DFT results

When a free-standing (101) slab of tetragonal (P42/nmc) HfO2 with 2 cation layers (indexed on a 3.6 × 3.6 × 5.2 Å cell, with 4 H2O taken up on each face per 45 Å² cell) is calculated with LDA on r2SCAN+rVV10 geometries (remark: not checked against measurements; it may have no barrier to the lower form; only metastable), the ΔE vs. bulk m-phase (P21/c) and free H2O at 0 K is -362.3 meV per cation.

We ran one-shot HSE06 on r2SCAN+rVV10 orbitals and geometries on a freestanding ZrO2 membrane with (010) faces and 6 cation layers, derived from the monoclinic P21/c polymorph (with 3 H2O taken up on each face per 27 Å² cell) (remark: not checked against measurements) and found that its ΔE vs. bulk m-phase (P21/c) and free H2O at 0 K is -105.5 meV per cation.

We ran r2SCAN on r2SCAN+rVV10 geometries on a free-standing (101) film of 6 cation layers cut from tetragonal (P42/nmc) Hf0.5Zr0.5O2 (indexed on a 3.6 × 3.6 × 5.2 Å cell, Hf and Zr in alternate planes, with 2 H2O taken up on each face per 45 Å² cell) (remark: not checked against measurements) and found that its ΔE vs. bulk m-phase (P21/c) and free H2O at 0 K is 177.1 meV per cation and its total energy of the corresponding bulk phase relative to the bulk m-phase (P21/c) is 114.1 meV per cation.